DFT results

crystal, space group, system, method, result
Al2In2Sb3N, Cmm2, -, DFT-PBEsol, calculated VBM–CBM gap 0.0 eV
rock-salt AgCl, Fm-3m, "neutral Ag interstitial, 32-atom cell, Ag-rich", DFT (LDA), ΔEf 1.1 eV